{"formula": "NaAgZrCl6", "sg": "P-31c", "xc": "r2SCAN+rVV10", "avg. Bader vol. (Na) [Å3]": 9.3, "avg. Bader vol. (Ag) [Å3]": 19.4, "avg. Bader vol. (Zr) [Å3]": 11.6, "avg. Bader vol. (Cl) [Å3]": 31.0}
{"formula": "hexagonal HfPdAl", "sg": "P-62m", "xc": "r2SCAN", "remark": "metallic, and in good metals electrons carry most of the heat", "B/G": 2.21, "longitudinal sound velocity [km/s]": 4.98, "shear wave velocity [km/s]": 2.65, "Debye-averaged speed of sound [km/s]": 2.96, "Debye temperature [K]": 341, "minimal lattice thermal conductivity (k_min) [W/m-K]": 0.85}
{"formula": "monoclinic CrO2F2", "sg": "P2_1/c", "xc": "GW (G0W0 from r2SCAN)", "calculated E_gap [eV]": 5.5}
{"formula": "cubic YRhAgIn", "sg": "F-43m", "xc": "r2SCAN", "ε1 at 633 nm": -3.8, "imaginary part of the dielectric function at 633 nm": 11}
{"formula": "rhombohedral Bi3AsTe6", "sg": "R3m", "xc": "GW (G0W0 from r2SCAN)", "calculated direct gap Eg^dir [eV]": 0.67, "spectral weight of the quasiparticle peak at the VBM": 0.76, "spectral weight of the quasiparticle peak at the CBM": 0.77}
{"formula": "Ti(NO3)4", "sg": "P21/c", "xc": "r2SCAN+rVV10", "calculated E_gap [eV]": 3.3}
{"formula": "cubic ScMo2", "sg": "Fd-3m", "xc": "r2SCAN", "number of 3d electrons per scandium atom in filled states": 1.7, "scandium 3d band centre (filled states only, Fermi level at zero) [eV]": -1.21, "number of 4d electrons per molybdenum atom in filled states": 5.3, "molybdenum 4d band centre (filled states only, Fermi level at zero) [eV]": -2.00}
{"formula": "Fe3Co5", "sg": "I4mm", "xc": "r2SCAN", "number of 3d electrons per iron atom in filled states": 6.7, "iron 3d band centre (filled states only, Fermi level at zero) [eV]": -3.12, "number of 3d electrons per cobalt atom in filled states": 7.7, "cobalt 3d band centre (filled states only, Fermi level at zero) [eV]": -3.14}
{"formula": "C11H12N4S2", "sg": "P-1", "xc": "r2SCAN+rVV10", "number of 3p electrons per sulfur atom in filled states": 4.1, "centre of gravity of the occupied S 3p states with respect to the top of the valence band [eV]": -2.38}
{"formula": "monoclinic Na3BS3", "sg": "C2/c", "xc": "r2SCAN", "Vzz(B) [×10²¹ V/m²]": 2.40, "η of the EFG at B": 0.09, "B quadrupolar coupling magnitude [MHz]": 2.36, "maximum boron nuclear quadrupole resonance (NQR) frequency [MHz]": 1.18}
{"formula": "hexagonal Zr6PtSe2", "sg": "P-62m", "xc": "r2SCAN", "elastic constant C11 [GPa]": 212, "elastic constant C12 [GPa]": 89.1, "elastic constant C13 [GPa]": 92.5, "elastic constant C33 [GPa]": 203, "elastic constant C44 [GPa]": 68.7}
{"formula": "triclinic Ca2CoRhO6", "sg": "P-1", "xc": "r2SCAN+U", "calculated E_gap [eV]": 0.0}
{"formula": "orthorhombic ordered Rb0.8K0.2H", "sg": "Immm", "xc": "r2SCAN+rVV10", "calculated direct gap Eg^dir [eV]": 3.30}
{"formula": "tetragonal Tl2ReBr2Cl4", "sg": "I4/mmm", "xc": "r2SCAN+rVV10", "effective mass of holes in the a–b plane [m_e]": 1.7}
{"formula": "tetragonal Sc5PdZn4", "sg": "P4/mmm", "xc": "r2SCAN", "E_f [eV/atom]": -0.5}
{"formula": "tetragonal ThRu2GeSi", "sg": "I4mm", "xc": "r2SCAN", "ε″ (interband, 0.5 eV)": 24, "ε″ (interband, 0.75 eV)": 17, "ε″ (interband, 1 eV)": 13, "ε″ (interband, 1.25 eV)": 12, "ε″ (interband, 1.5 eV)": 12, "ε″ (interband, 2 eV)": 17}
{"formula": "monoclinic ZrGe2O6", "sg": "C2/c", "xc": "r2SCAN", "electron effective mass in a direction tilted 29 degrees from the perpendicular to the ab plane [m_e]": 0.52, "effective mass mn* for electrons 29° away from the a axis [m_e]": 0.68, "me* along b [m_e]": 4.7}
{"formula": "cubic Cs2PdCdH6", "sg": "Fm-3m", "xc": "r2SCAN", "shortest Pd–H distance [Å]": 1.64, "shortest Cd–H distance [Å]": 2.86, "shortest Cs–H distance [Å]": 3.24}
{"formula": "monoclinic CoAuF5", "sg": "C2/c", "xc": "r2SCAN+U", "m* of holes at 5° from the c-axis [m_e]": 5.1, "hole effective mass at 5° from the normal to the bc plane [m_e]": 30, "b-axis hole mass mh,b [m_e]": 42}
{"formula": "rhombohedral BaAg2PbCl6", "sg": "R3", "xc": "r2SCAN+rVV10 shifted to the HSE06 gap", "real part of the refractive index at 589 nm with the electric field perpendicular to c": 1.97, "refractive index along the c axis at 589 nm": 1.91}
{"formula": "monoclinic MgNiP4O12", "sg": "C2/c", "xc": "r2SCAN+U", "B/G": 1.52, "longitudinal sound velocity [km/s]": 6.49, "shear wave velocity [km/s]": 3.84, "Debye-averaged speed of sound [km/s]": 4.26, "Debye temperature [K]": 559, "minimal lattice thermal conductivity (k_min) [W/m-K]": 1.5}
{"formula": "triclinic NiMn7(PO4)12", "sg": "P1", "xc": "r2SCAN+U", "shortest P–O distance [Å]": 1.51, "shortest Mn–O distance [Å]": 1.85, "shortest Ni–O distance [Å]": 1.89}
{"formula": "monoclinic LiPtI4", "sg": "P2_1/c", "xc": "r2SCAN+rVV10", "average Bader charge of Li [e]": 0.90, "average Bader charge of Pt [e]": 0.12, "average Bader charge of I [e]": -0.25}
{"formula": "FePd4", "sg": "I4/m", "xc": "r2SCAN", "E_f [eV/atom]": -0.1}